Calculated properties

CaI2 (calcium diiodide) (Pnnm, #58), (001) surface, 6.8 Å film
functional: r2SCAN
electron affinity: 2.17 eV

Ca2SnGe, thin (010)-oriented layer, about 9 Å thick (on the ordered crystal's own axes), with Ba for the outermost Ca
functional: r2SCAN
work function: 2.85 eV